Simulation summary

| Formula | Symmetry | System | Theory | Atomic volume [Å3/atom] |
|---|---|---|---|---|
| Al1 In1 N2 | R3m | under 1 GPa | DFT (PBEsol) | 12.8 |
| O4 Si1 Sn1 | P2 | - | DFT (PBEsol) | 14.0 |
| Nb3Mo3PtAl | R3 | +2% uniaxial strain along [0001] | DFT (PBE) | 16.5 |
| Ga3 P1 Sb2 | P3m1 | - | DFT (PBE) | 26.9 |